{"compound": "Si–O bond cleavage in the silicon oxynitride cluster model Si(NH2)3-OSiH3 by HF in aqueous solution", "system": "with 3 extra explicit water molecules and 1 M etchant, via an associative route", "method": "ωB97M-V/C-PCM//B3LYP-D4", "remark": "this method missed its lab check", "Gibbs free energy of the reactant complex relative to the separated reactants at 25 °C [kJ mol⁻¹]": 14.3, "Gibbs energy of activation for TS1 measured from the separated reactants (Si-O formation and H transfer, 25 °C) [kJ mol⁻¹]": 37.0, "ΔG(INT1, adduct) at 25 °C relative to separated reactants [kJ mol⁻¹]": -8.1, "Gibbs free energy of TS2 (2 H transfers) relative to the separated reactants at 25 °C [kJ mol⁻¹]": 3.9, "Gibbs free energy of the second intermediate (adduct) relative to the separated reactants at 25 °C [kJ mol⁻¹]": -49.8, "TS3 free energy referenced to the free reactants (Si-F bond making, 25 °C) [kJ mol⁻¹]": -5.9}
{"compound": "two-atom system of uncharged Ar and Cr in free space", "system": "lowest state found, classical two-body scattering using the repulsive portion of V(R), COM collision energy", "method": "scalar-relativistic LDA", "remark": "not checked against measurements", "cross section for momentum transfer at an energy of 100 eV [Å²]": 3.22, "cross section for momentum transfer at an energy of 300 eV [Å²]": 1.86, "cross section for momentum transfer at an energy of 1000 eV [Å²]": 0.937, "cross section for momentum transfer at an energy of 3000 eV [Å²]": 0.434}
{"compound": "Si-I", "system": "complex formed by a substitutional Au atom and an interstitial C atom, charge -2, spin 1/2, about Cs symmetry, nucleus: Si with 4 Si at 2.30 to 2.36 Å, 3.35 Å from the atom with the most spin, mean of 2 alike", "method": "PBEsol on HSE06 geometries", "remark": "another electronic state than HSE06's; the isotropic part lacks core polarization", "²⁹Si Fermi contact term [MHz]": -28.9, "anisotropic part b of the silicon-29 hyperfine interaction (where A∥ = a + 2b) [MHz]": -3.88}
{"compound": "gas-phase dissociative electron attachment e⁻ + ZrMeF2 → ZrMeF⁻ + F", "method": "ωB97M-V//ωB97X-D3(BJ)", "remark": "not checked against measurements", "thermodynamic threshold energy at 0 K [eV]": 6.09}